{"formula": "amorphous organosilicate dielectric (SiCOH) averaging 0.67 methyl groups per silicon atom (simulated as Si₂₇C₁₈O₄₅H₅₄)", "case": "reaction Si-CH3 + HCl → Si-Cl + CH4 of one molecule with one Si-CH3 bond, one bond picked for low TS energy, initial length 1.83 Å, attacked Si coordination: 3 O + 1 C, leaving C coordination: 3 H + 1 Si (111°, 111°, 111° to the bond), values at the TS", "xc": "r²SCAN+rVV10", "remark": "the glass is a bond-switching model", "Bader charge on the attacked Si atom [e]": 3.16, "net atomic charge of the leaving C from Bader analysis [e]": -0.48, "QTAIM charge of the molecule's Cl atom [e]": -0.70, "Bader charge of the transferred hydrogen [e]": 0.10}
{"formula": "hydrogenated amorphous silicon carbonitride (SiCN:H) with 39% H (modelled as Si36N22C28H54)", "case": "reaction Si-H + H2O → Si-OH + H2 of one molecule with one Si-H bond, at one 1.49 Å bond picked for a low transition state, with the attacked Si bonded to 1 H, 2 N and 1 C, and the leaving H to 1 Si, before the molecule comes", "xc": "r²SCAN+rVV10", "remark": "the glass is a bond-switching model", "Bader charge on the attacked Si atom [e]": 2.89, "net atomic charge of the leaving H from Bader analysis [e]": -0.69}